Task: estimate the r²SCAN+rVV10 result for AtBrF2Ra2 [P4mm, #99].
Answer: m_n* parallel to the (001) plane 0.27 m0 and effective mass of electrons along the crystallographic c axis 0.26 m0